{"compound": "Pb4HgSe2Te3", "space_group": "R3m", "method": "r²SCAN", "remark": "without LO-TO splitting", "highest phonon wavenumber at q = 0 (without LO–TO splitting) [cm-1]": 135}
{"compound": "HfTiGaC", "space_group": "P-3m1", "method": "PET-OMAD-S (machine-learned potential)", "remark": "without LO-TO splitting", "highest phonon wavenumber at q = 0 (without LO–TO splitting) [cm-1]": 636}